First-principles data

According to r2SCAN ΔSCF, an O atom (neighbours Ga at 1.75 Å (which has 4 O), Ga at 1.76 Å (4 O); 1.56 Å from the defect) at an O vacancy (charge +2; the missing O was bonded to 2 Ga; nearest metals Ga at 2.7 Å, Ga at 2.7 Å, Ga at 2.9 Å, Ga at 2.9 Å and Ga at 3.4 Å) in amorphous oxide of In and Ga in the atomic ratio 1:5 (remark: not checked against measurements; a learned potential made the glass; includes a lasting rearrangement of the glass; without the cell's charged background, about 0.2 eV higher per unit of positive charge) has an O 1s chemical shift in binding energy, referenced to the average of all O sites in the defect-free film of -0.85 eV. At the PBEsol ΔSCF on HSE06 geometries level, an O atom (bonded to 1 Si at 1.80 Å and 2 Hf at 2.03 to 2.12 Å; 3.4 Å from the defect's centre; at the interface) at an O vacancy (charge -2; 3.4 Å into the monoclinic HfO2 from the interface) in a stack of (001)-oriented monoclinic HfO2 on amorphous SiO2 (remark: atoms' shifts narrowly missed their lab check; one small model of the interface) shows an O 1s core-level shift relative to the mean binding energy inside the defect-free monoclinic HfO2 of -0.63 eV, an initial-state O 1s binding-energy shift with respect to the mean peak position inside the monoclinic HfO2 without the defect of -0.80 eV and a screening part of the O 1s XPS chemical shift, measured from the mean line position within the monoclinic HfO2 with the defect absent of 0.17 eV. According to r2SCAN ΔSCF on HSE06 geometries, an O atom (bonded to 1 Ga at 1.91 Å, 1 Sn at 2.03 Å and 1 In at 2.14 Å; bonded to the added Sn; 1.5 Å into the amorphous InGaZnO4 from the interface) at Sn on Ga's site with added F (charge 0; 2.8 Å into the amorphous InGaZnO4 from the interface) in a stack of amorphous Al2O3 film on amorphous InGaZnO4 (remark: atoms' shifts narrowly missed their lab check; one small model of the interface; includes a wider rearrangement of the stack) has an E_B − ⟨E_B⟩ for O 1s (average taken inside the amorphous InGaZnO4 without the defect) of 0.07 eV. According to r2SCAN ΔSCF, an O atom (neighbours Ga at 1.87 Å (which has 5 O), Ga at 1.88 Å (5 O), In at 2.07 Å (6 O); 3.24 Å from the defect) at an O vacancy holding one H (charge +1; as H on metal; the missing O was bonded to 2 In and 1 Ga; nearest metals Ga at 1.9 Å, In at 2.7 Å, Ga at 3.0 Å, Ga at 3.2 Å and In at 3.2 Å) in amorphous oxide of In and Ga in the atomic ratio 1:2 (remark: not checked against measurements; a learned potential made the glass; without the cell's charged background, about 0.2 eV higher per unit of positive charge) has an O 1s chemical shift in binding energy, referenced to the average of all O sites in the defect-free film of -0.99 eV. At the LAK ΔSCF on r2SCAN geometries level, an O atom (of a hydroxyl; neighbours Zn at 2.01 Å (which has 4 O), Zn at 2.03 Å (4 O), Zn at 2.07 Å (4 O); H at 0.968 Å; 0.97 Å from the defect) at interstitial H (charge +1; as a hydroxyl; nearest metals Zn at 2.3 Å, Zn at 2.5 Å, Zn at 2.5 Å, Zn at 2.6 Å and Zn at 2.7 Å) in amorphous oxide of Ga and Zn in the atomic ratio 1:5 (remark: a learned potential made the glass; without the cell's charged background, about 0.2 eV higher per unit of positive charge) shows an O 1s chemical shift in binding energy, referenced to the average of all O sites in the defect-free film of 1.99 eV. At the r2SCAN ΔSCF level, an O atom (of a hydroxyl; neighbours In at 2.21 Å (which has 6 O), In at 2.23 Å (6 O), In at 2.29 Å (6 O); H at 0.972 Å; 0.97 Å from the defect) at interstitial H (charge +1; as a hydroxyl; nearest metals In at 2.6 Å, In at 2.6 Å, In at 2.6 Å, Ga at 2.7 Å and In at 2.8 Å) in amorphous In-Ga-Zn oxide (In:Ga:Zn = 3:1:1) (remark: a learned potential made the glass; includes a lasting rearrangement of the glass; without the cell's charged background, about 0.2 eV higher per unit of positive charge) shows an O 1s chemical shift in binding energy, referenced to the average of all O sites in the defect-free film of 1.73 eV. According to r2SCAN ΔSCF, an O atom (of a hydroxyl; neighbours Ga at 1.88 Å (which has 5 O), Ga at 2.07 Å (5 O); H at 0.989 Å; 0.99 Å from the defect) at interstitial H (charge -1; as a hydroxyl; nearest metals Ga at 2.3 Å, Ga at 2.6 Å, Ga at 2.7 Å, Zn at 3.0 Å and Ga at 3.2 Å) in amorphous Ga-Zn oxide (Ga:Zn = 5:1) (remark: a learned potential made the glass; metals trap two of the electrons; includes a lasting rearrangement of the glass; without the cell's charged background, about 0.2 eV higher per unit of positive charge) has an O 1s chemical shift in binding energy, referenced to the average of all O sites in the defect-free film of 0.58 eV. At the r2SCAN ΔSCF on r2SCAN+rVV10 geometries level, a surface O atom (bonded to H and 2 La; accepting an H bond from O; 0.2 Å above the adsorbate-free surface's top heavy atom) beside intact adsorbed HCOOH on hydroxylated hexagonal La2O3(0001), with 10.0 OH per nm² (coverage 0.83 per nm²) (remark: its lab check passed, but had no case like this; one of several forms of this termination; the surface is metastable, as it has a lower form; the substrate's O line converged slowly; at best metastable, as a reacted form is lower; a bond of the surface opens; a little less sure, as it converged slowly) shows an O 1s BE shift from the substrate signal of 2.49 eV and a relaxation contribution to the O 1s chemical shift with respect to the substrate peak of 1.50 eV. According to r2SCAN ΔSCF on HSE06+D3(BJ) geometries, an O atom (bonded to 3 Hf at 1.97 to 2.20 Å; 2.1 Å from the defect's centre; 3.3 Å into the amorphous HfO2 from the interface) at an O vacancy (charge 0; 4.2 Å into the amorphous HfO2 from the interface) in a stack of 1L WS2 covered by amorphous HfO2 (remark: atoms' shifts narrowly missed their lab check; one small model of the interface) has an E_B − ⟨E_B⟩ for O 1s (average taken inside the amorphous HfO2 without the defect) of 0.18 eV. At the HSE06 ΔSCF on r2SCAN geometries level, the Al(In)-W(In) associate in c-diindium trioxide (charge +3, on the In site with 6 O at 2.13 to 2.23 Å, atom: O with 1 Al at 2.00 Å, 1 W at 2.09 Å, 2 In at 2.33 to 2.40 Å and 1 O at 2.55 Å, 2.0 Å from the defect) (remark: such values missed their lab check) shows an O 1s core-level binding energy shift from the defect-free crystal of 1.40 eV. According to PBEsol ΔSCF on HSE06 geometries, an O atom (bonded to 4 Zr at 2.11 to 2.50 Å; 2.1 Å from the defect's centre; 4.4 Å into the amorphous ZrO2 from the interface) at an O vacancy (charge +2; 5.5 Å into the amorphous ZrO2 from the interface) in a stack of amorphous ZrO2 film on amorphous Al2O3 (remark: atoms' shifts narrowly missed their lab check; one small model of the interface; includes a wider rearrangement of the stack) has an E_B − ⟨E_B⟩ for O 1s (average taken inside the amorphous ZrO2 without the defect) of 0.60 eV, a ΔE_init(O 1s) relative to the mean binding energy inside defect-free a-ZrO2 of 0.61 eV and a final-state relaxation component of the oxygen 1s photoemission shift from the average line inside the amorphous ZrO2 before the defect is introduced of -0.01 eV. At the HSE06 ΔSCF level, an O atom (bonded to 1 N at 1.26 Å and 1 Zn at 2.10 Å with an angle of 108°; bonded to the added N; 1.7 Å into the amorphous InGaZnO4 from the interface) at an O vacancy with added N (charge +5; 0.9 Å into the amorphous InGaZnO4 from the interface) in a stack of amorphous SiO2 film on amorphous InGaZnO4 (remark: atoms' shifts narrowly missed their lab check; one small model of the interface; includes a wider rearrangement of the stack; an unsure alignment; atoms move off their sites) shows an E_B − ⟨E_B⟩ for O 1s (average taken inside the amorphous InGaZnO4 without the defect) of 3.22 eV.